DFT results

An O vacancy with added Cl (charge -1; 0.6 Å into the orthorhombic Hf0.5Zr0.5O2 from the interface; nearest its centre are Cl at 0.0 Å, Zr at 2.4 Å and Hf at 2.5 Å) in a stack of orthorhombic-phase (100) Hf0.5Zr0.5O2 on top of a-SiO2 was studied in PBEsol on HSE06 geometries (remark: atoms' shifts narrowly missed their lab check; one small model of the interface; the alloy is an ordered stand-in), where its initial-state Zr 3d binding-energy shift caused by the defect (one atom 2.4 Å from the defect's centre) equals -0.89 eV, its initial-state Hf 4f binding-energy shift caused by the defect (one atom 2.5 Å from the defect's centre) equals 0.31 eV, its initial-state O 1s binding-energy shift caused by the defect (mean over 2 atoms 2.7 Å from the defect's centre) equals -0.21 eV, its initial-state O 1s binding-energy shift caused by the defect (one atom 2.8 Å from the defect's centre, the lower in value of 2 sorts there) equals -0.25 eV, its initial-state O 1s binding-energy shift caused by the defect (one atom 2.8 Å from the defect's centre, the higher in value of 2 sorts there) equals 0.02 eV and its initial-state Si 2p binding-energy shift caused by the defect (one atom 2.8 Å from the defect's centre) equals -0.06 eV.